DFT results

r²SCAN+U+rVV10 run on TlAgMnCl5 in P-1 finished: E_form = -1.09 eV atom⁻¹
DFT (r2SCAN) run on SrF in Fddd finished: E_form = -3.10 eV atom⁻¹
DFT (r2SCAN) run on NpNiSi3 in I4mm finished: E_form = -0.60 eV atom⁻¹
DFT (r2SCAN) run on PbCd2NpO6 in R3 finished: E_form = -1.96 eV atom⁻¹
DFT (r2SCAN) run on Zr2MoCu in P4/mmm finished: E_form = -0.09 eV atom⁻¹
DFT (r2SCAN) run on CdGaAsS in R3m finished: E_form = -0.62 eV atom⁻¹
r²SCAN+rVV10 run on TiF4 in C2/c finished: E_form = -3.63 eV atom⁻¹; vs measured: TiF4 (amorphous): formation enthalpy -1649.3 kJ/mol (298 K)
r²SCAN+rVV10 run on KBaTaS4 in P2_1/m finished: E_form = -1.70 eV atom⁻¹
r²SCAN+rVV10 run on BaLaSb2Se6 in P2_1/c finished: E_form = -1.28 eV atom⁻¹
DFT (r2SCAN) run on Ca3PtZn2 in Pnma finished: E_form = -0.54 eV atom⁻¹
DFT (r2SCAN) run on YRh5Sn2 in Immm finished: E_form = -0.44 eV atom⁻¹
DFT (r2SCAN) run on LaMgGe in Pnma finished: E_form = -0.70 eV atom⁻¹
DFT (r2SCAN) run on SrNiAlSi2 in I-4m2 finished: E_form = -0.47 eV atom⁻¹
r²SCAN+rVV10 run on Cs2LiCuCl4 in Fddd finished: E_form = -1.86 eV atom⁻¹
DFT (r2SCAN) run on ScPd4Au4 in I4/mmm finished: E_form = -0.46 eV atom⁻¹
DFT (r2SCAN) run on Nd2Co15Ga2 in R-3m finished: E_form = -0.04 eV atom⁻¹
r²SCAN+rVV10 run on Rb3Y2PaTe6 in C2/m finished: E_form = -1.47 eV atom⁻¹
DFT (r2SCAN) run on Sc6Rh2Ga in Immm finished: E_form = -0.65 eV atom⁻¹
r²SCAN+rVV10 run on β-KrF2 finished: E_form = -0.14 eV atom⁻¹; vs measured: KrF2 (solid): formation enthalpy 15.5 kJ/mol (298 K)
r²SCAN+rVV10 run on Cs2Ag2SeS in P21/m finished: E_form = -0.78 eV atom⁻¹
DFT (r2SCAN) run on Ba2LaRh in R3m finished: E_form = -0.31 eV atom⁻¹
r²SCAN+rVV10 run on BaIn2Te4 in I422 finished: E_form = -0.95 eV atom⁻¹
DFT (r2SCAN) run on LiBeN2H5F4 in Pna21 finished: E_form = -1.68 eV atom⁻¹
DFT (r2SCAN) run on YIr3Al2 in P6/mmm finished: E_form = -0.91 eV atom⁻¹